Calculated properties

γ-titanium monohydride (P4_2/mmc) was studied in isotropic Eliashberg theory in r2SCAN, where its r2SCAN-based critical temperature within the isotropic Migdal–Eliashberg formalism equals 0.0 K. CsCl-type LaCd (Pm-3m) was studied in DFT (r2SCAN), where its maximum local moment m_max equals 0.20 Bohr magnetons, its net magnetization equals 0.08 T, its magnitude of the spin polarization at the Fermi level equals 33 % and its lowest energy among non-FM spin configurations, referenced to FM equals 15 meV per magnetic atom. trigonal Rh3Hf2Li (P-3m1) was studied in DFT (PBEsol), where its magnetization M equals 0.00 μB per atom. Within r2SCAN+D4, orthorhombic titanyl sulfate (Cmc2_1) is found to have a magnetization M of 0.00 μB per atom. rhombohedral ZrScN2 (R-3m) was studied in DFT (r2SCAN), where its formation enthalpy equals -2.10 eV/atom. Within r2SCAN+rVV10, trigonal Pd2TlSe3 (P-3m1) is found to have a volumetric mass density of 8.04 g/cm3, a decomposition energy ΔEd (compound minus competing phases) of -49 meV/atom, a cohesion energy of 3.67 eV/atom and a total DOS at the Fermi energy of 0.04 per eV per atom. BeHfF6 (P1) was studied in DFT (r2SCAN) (remark: without LO-TO splitting), where its highest phonon wavenumber at q = 0 (without LO–TO splitting) equals 890 cm-1. Zr2TcOs (P4/mmm) was studied in DFT (r2SCAN), where its magnetization M equals 0.00 μB per atom.